[HISS] TaFe4Zn (F-43m, cubic): computed bandgap energy = 0.00 eV
[PBEsol] ScVTa2O8 (P2, monoclinic), +1.5% biaxial strain in the (001) plane: mean density of states in a window of roughly ±0.4 eV centred on E_F = 0.304 states/eV per atom, spin polarisation of the electronic states near the Fermi level = 99.98 %, maximum local spin moment = 1.755 μ_B, strain energy E_s = 4.816 meV/atom, average in-plane normal stress (+ tensile, − compressive) = 4.787 GPa
[PBEsol] Mn6Te5S (R3, rhombohedral), +0.8% uniaxial strain along [11-20]: net magnetization = 0.00 μB per atom
[MS-B86bl] L12 Ni3Sn (Pm-3m, cubic), +1.2% uniaxial strain along [001]: mean Fermi speed = 1.474 10⁵ m/s, strain energy E_s = 0.827 meV/atom, uniaxial stress (+ tensile, − compressive) = 1.970 GPa
[LDA] TiVSn2S8 (P-3m1, trigonal): mean density of states in a window of roughly ±0.4 eV centred on E_F = 0.318 states/eV per atom, spin polarisation of the electronic states near the Fermi level = 47.46 %, maximum local spin moment = 1.023 μ_B
[rVV10] C8H6N2O2Se4 (P-1, triclinic), on the lattice of C8H6N2O2S4: computed bandgap energy = 0.38 eV
[HSE06] LiNbPt2 (P4/mmm, tetragonal), +2% biaxial strain in the (001) plane: computed bandgap energy = 0.00 eV
[PBEsol] InGa3N4 (R3m, rhombohedral): average volume per atom = 12.4 A^3/atom
[PBEsol] Y3ScO6 (R-3, rhombohedral), +2.25% biaxial strain in the (10-10) plane (remark: doubtful): direction-averaged hole mass m_h (harmonic mean) = 1.567 m_e
[r2SCAN] YSc2ZnN (P4/mmm) (remark: without LO-TO splitting): highest optical phonon frequency at Γ = 452 cm-1
[vdW-DF-cx] Sn3Se5Te (R3): computed bandgap energy = 0.34 eV
[PET-OMat-S (machine-learned potential)] TbNi4Au (F-43m, cubic): E_form = -0.38 eV per atom